Simulation summary

orthorhombic Ag3 Sn1 [Imm2], (1 0 1) facet, outermost layer 2 Ag, subsurface AgSn; r²SCAN; vacuum work function 4.31 eV
diamond (C), S_{C}-N_{C} associate; HSE (remark: N_C–S_C(-1) has rearranged away from the named sites; N_C–S_C(-2) has rearranged away from the named sites; at or just beyond a band edge in HSE06); trap level Et − Ev (-/2-) 5.32 eV; trap depth Ec − Et (-/2-) -0.01 eV
triclinic Ag2 Mo2 O7 [P-1], Cd_{Ag} defect, on the 2i (0.23, 0.73, 0.54) site; r2SCAN with HSE06 band edges (remark: further charges may be stable); no. of unpaired e⁻ (charge +1) 0.00; no. of unpaired e⁻ (charge 0) 1
tetragonal B2 Ta3 [P4/mbm], (0 0 1) facet, outermost layer TaB2, subsurface 2 Ta and, on the other side, outermost layer 2 Ta, subsurface TaB2; r²SCAN; averaged surface energy E_surf 3.84 J/m²; isotropic part of the mean tensile surface stress 5.0 N/m
U2O3Br4 [C2/m]; HSE; calculated energy band gap of an isolated layer 2.89 eV
rhombohedral Bi1 C1 O3 [R-3m]; r2SCAN+rVV10; exfoliation energy per unit area 28.2 meV Å⁻²; E_exfoliation 62 meV/atom; monolayer ionization potential 5.64 eV
wurtzite AlN [P63mc], S_{N}-S_{N} associate; r²SCAN; trap level Et − Ev (2+/+) 4.13 eV; trap level Et − Ev (+/0) 4.61 eV; trap level Et − Ev (0/-) 4.92 eV
BaZr(BO3)2 [R-3], N on O's site, in the growth that favours it most; r2SCAN with HSE06 band edges; formation energy with the Fermi level at midgap 2.01 eV
rhombohedral Hf2 N2 Zr1 [R-3m], (01-12) facet, outermost layer Hf, subsurface N; r²SCAN; mean in-plane tensile surface stress 2.0 N/m
rhombohedral C1 N4 Zr5 [R-3m], (10-11) facet, outermost layer N, subsurface Zr and N; r²SCAN; vacuum work function 3.67 eV
Ag3PS4 [Pmn21], Ag migration by the vacancy mechanism, charge: 1, path: the easiest; HSE06 on a learned potential's paths; Em 0.32 eV
Mg3ZnO4 [Pmmm], Zn vacancy; r2SCAN with HSE06 band edges (remark: further charges may be stable); no. of unpaired e⁻ (charge -1) 1; no. of unpaired e⁻ (charge -2) 0.00